Simulation summary

With DFT-r2SCAN, we obtain for Cs₂AgGeCl₅ (C2/m) (remark: or more) a largest principal value of the conduction-band effective mass tensor of 50 m₀ and a largest principal effective mass of holes of 50 m₀.
With r2SCAN+D4, we obtain for ordered MoBTe₀.₅Se₂.₅ (P3m1) (remark: or more) a largest principal value of the conduction-band effective mass tensor of 50 m₀.
Calculations on LaMg2I7 (C2/m) with r2SCAN+rVV10 (remark: or more) yield a largest principal value of the conduction-band effective mass tensor of 50 m₀.
Calculations on Be₂P₂Se₆ (R3̄) with r2SCAN+rVV10 (remark: or more) yield a largest principal value of the conduction-band effective mass tensor of 50 m₀ and a largest principal effective mass of holes of 50 m₀.
With DFT-r2SCAN, we obtain for WSi₂N₄ (R3m) (remark: or more) a largest principal value of the conduction-band effective mass tensor of 50 m₀ and a separation ΔE between the top valence band and the next lower band at the hole band edge of 3.00 eV.
With a calculation of effective masses (r2SCAN on HSE06+D3's structure, without spin-orbit coupling), we obtain for ordered HfSe₀.₅S₂.₅ (Pm) (remark: or more) a largest principal value of the conduction-band effective mass tensor of 50 m₀.
With DFT-r2SCAN, we obtain for YOBr (R3̄m) (remark: or more) a largest principal value of the conduction-band effective mass tensor of 50 m₀.
Calculations on InSn2Ta3O10 (P4/mmm) with DFT-r2SCAN (remark: or more) yield a largest principal value of the conduction-band effective mass tensor of 50 m₀.
With a calculation of effective masses (r2SCAN on HSE06+D3's structure, without spin-orbit coupling), we obtain for HfNCl (R-3m) (remark: or more) a largest principal value of the conduction-band effective mass tensor of 50 m₀.
With r2SCAN+rVV10, we obtain for FeOCl-type ZrNBr (remark: or more) a largest principal value of the conduction-band effective mass tensor of 50 m₀.
Calculations on Mo₂AsTeSe₃ (P3̄m1) with r2SCAN+D4 (remark: or more) yield a largest principal value of the conduction-band effective mass tensor of 50 m₀ and a largest principal effective mass of holes of 50 m₀.
Calculations on Ca₂BiO₂Br₃ (Cmcm) with PBE+D3 (remark: or more) yield a largest principal value of the conduction-band effective mass tensor of 50 m₀ and a largest principal effective mass of holes of 50 m₀.
With DFT-r2SCAN, we obtain for Rb₉Tl₇V₈O₂₈ (P3m1) (remark: or more) a largest principal value of the conduction-band effective mass tensor of 50 m₀.
With a calculation of effective masses (r2SCAN on HSE06+D3's structure, without spin-orbit coupling), we obtain for alpha-TiNBr (remark: or more) a largest principal value of the conduction-band effective mass tensor of 50 m₀ and a largest principal effective mass of holes of 50 m₀.
Calculations on GeBrCl₄ (P3̄) with DFT-r2SCAN (remark: or more) yield a largest principal value of the conduction-band effective mass tensor of 50 m₀ and a largest principal effective mass of holes of 50 m₀.
Calculations on Si₁₇N₂₁ (C2/m) with DFT-r2SCAN (remark: or more) yield a largest principal value of the conduction-band effective mass tensor of 50 m₀ and a largest principal effective mass of holes of 50 m₀.